First-principles data

model 2 of an O vacancy with added 2 H near the a-SiO2/a-InGaZnO4 interface (2.3 Å into the amorphous InGaZnO4 from interface 1) was studied in HISS (remark: one site in one model; not checked against measurements), where its binding energy against dissociation into 2 free H atoms (positive = bound), with charge +1 conserved equals 5.38 eV.